ordered Sn0.5Si2.5N4 (Pm, no. 6) by PET-OMat-S (machine-learned potential) -> bulk modulus B0 176 GPa
Sr2PtZn (R3m, no. 160) by PET-MAD-S 1.6 (machine-learned potential) -> bulk modulus B0 34 GPa
CBr2OS (P21/c) by SevenNet-l3i5+D3(BJ) (machine-learned potential) (remark: doubtful: it relaxed to a cell whose proportions differ from the given one's by over 8%) -> bulk modulus B0 4 GPa
VCuCd2 (P4/mmm) by PET-OMat-S (machine-learned potential) (remark: not the ground state) -> bulk modulus B0 76 GPa
InAl3SbAs3 (P1, no. 1) by PBEsol -> bulk modulus B0 63 GPa
As2S2Se (Pnnm) by PBEsol -> bulk modulus B0 30 GPa
UBi2 (P4/nmm, no. 129) by MACE-MPA-0 (machine-learned potential) (remark: not the ground state) -> bulk modulus B0 63 GPa
FeIn3 (P42/mnm, no. 136), in the RuIn3 lattice by r2SCAN -> bulk modulus B0 47 GPa
V12SnAs3 (Fm-3) by PET-MAD-S 1.6 (machine-learned potential) -> bulk modulus B0 186 GPa
MgSb2 (Cmce) by r2SCAN -> bulk modulus B0 43 GPa
Hg5Zn2Se3Te4 (R3m, no. 160) by PET-OMAD-S (machine-learned potential) -> bulk modulus B0 46 GPa
WRu2Zn (P4/mmm, no. 123) by PBEsol -> bulk modulus B0 256 GPa
Fe3B2 (P4/mbm, no. 127) by PET-OMat-S (machine-learned potential) -> bulk modulus B0 220 GPa
Fe2Pt3Ni2 (Cm, no. 8) by EAM (force field) -> bulk modulus B0 185 GPa
RhCoNi2Cu2 (Cm) by MACE-MPA-0 (machine-learned potential) -> bulk modulus B0 175 GPa
Zn3BeN2O (P4/mmm, no. 123) by PBEsol -> bulk modulus B0 153 GPa
Hf2PdC (Cmcm, no. 63) by SevenNet-l3i5 (machine-learned potential) -> bulk modulus B0 160 GPa
Mg2Hg3ZnS6 (P3m1, no. 156) by PET-OMat-S (machine-learned potential) -> bulk modulus B0 53 GPa
SnSe2 (R-3m) by rev-vdW-DF2 -> bulk modulus B0 28 GPa
Au8Zn2In (C2/m) by MACE-MPA-0 (machine-learned potential) -> bulk modulus B0 109 GPa
HfSeH2 (R3m, no. 160) by HSE06 -> bulk modulus B0 113 GPa
Pt5CuP (P4/mmm, no. 123), in the Pt5AgP lattice by PBEsol -> bulk modulus B0 198 GPa
ZnIn2GeN4 (I-42m) by MACE-MPA-0+D3(BJ) (machine-learned potential) -> bulk modulus B0 129 GPa
Cd4GeSiO8 (P2/m, no. 10) by SevenNet-l3i5+D3(BJ) (machine-learned potential) -> bulk modulus B0 173 GPa